crystal; method; remark; ΔE per cation vs. crystalline oxide [eV]
amorphous SiO2/HfO2 gate stack with PO_x dipole layer; r2SCAN; a learned potential made the glass; -0.727